crystal	symmetry	case	method	remark	solute–vacancy binding energy (positive = attractive) [eV]
rhodium silicide (RhSi)	Pnma	Mo diffusing by the vacancy mechanism, replacing rhodium, paired with a rhodium vacancy, b the shortest and c the longest axis	RPBE on r²SCAN geometries	not checked against measurements	0.21